| Crystal | Symmetry | System | Functional | Result |
|---|---|---|---|---|
| Hf4MoC5 | R-3m | neutral C vacancy (V_C) (site 2 of 3), 30 atoms/cell | DFT (r2SCAN) | D(E) averaged from about 0.4 eV below to about 0.4 eV above E_F 0.274 states/eV per atom |
| In2S | R-3m | - | hybrid DFT (HSE06) | D(E) averaged from about 0.4 eV below to about 0.4 eV above E_F 0.278 states/eV per atom |
| CoAgCu | C2/m | - | BEEF-vdW | D(E) averaged from about 0.4 eV below to about 0.4 eV above E_F 0.774 states/eV per atom; DOS spin polarization near E_F -55.87 %; maximum local spin moment 1.611 μB |
| Hf4GaC2Se | P-6m2 | neutral C vacancy (V_C), 32 atoms/cell | DFT (r2SCAN) | D(E) averaged from about 0.4 eV below to about 0.4 eV above E_F 0.311 states/eV per atom |
| V2NAs | P63/mmc | substitutional Nb on the vanadium site (Nb_V), 1-in-16 replacement | DFT-PBEsol | D(E) averaged from about 0.4 eV below to about 0.4 eV above E_F 0.737 states/eV per atom |
| V5B2C | I4/mcm | Ti substituting for V (8-fold site), 10% Ti | WC | D(E) averaged from about 0.4 eV below to about 0.4 eV above E_F 0.575 states/eV per atom |
| RhPt2B | Pmmn | neutral Pt-on-Rh antisite, 32-atom cell | DFT (r2SCAN) | D(E) averaged from about 0.4 eV below to about 0.4 eV above E_F 0.622 states/eV per atom |
| MgTi2Pd4Zn | R-3m | - | DFT (r2SCAN) | D(E) averaged from about 0.4 eV below to about 0.4 eV above E_F 0.771 states/eV per atom |